Task: estimate the r2SCAN with spin–orbit coupling result for goethite (FeO(OH)) (Pnma).
Answer: μ_orb of Fe (spins ∥ b) 0.015 Bohr magnetons and μ_orb of Fe (spins ∥ c) 0.016 Bohr magnetons

Q: What does r2SCAN with spin–orbit coupling give for hole transport in Cd₅TeSe₄ (P3m1) (remark: The undoped crystal's own electrons and holes change the coefficient by 10 μV/K or more up to 10¹⁹ per cm³ at 600 K and up to 10¹⁹ at 900 K, and the second set's often at heavier doping and lower temperature too. Those values, of which some even have their sign reversed, hang on the gap, and on giving electrons and holes the same relaxation time. r2SCAN usually makes a gap too narrow. HSE06 gives these bands a gap of 0.58 eV)?
A: The maximum power factor divided by relaxation time at 900 K with a Seebeck coefficient magnitude of at least 100 μV/K is 5.7 ×10¹⁰ W/(m K² s).

Q: What does r2SCAN give for ScFe₃C (Pm3̄m) (remark: With all its spins parallel, the crystal lies 20 meV per spin above this order in r2SCAN, which is far more than in the model. So its spins don't follow the model, and none of these values can be relied on)?
A: The paramagnetic Curie temperature θ_p is 580 K.

Q: What does r2SCAN give for PdPt5 (P4/mmm)?
A: The C44 is 76.8 GPa.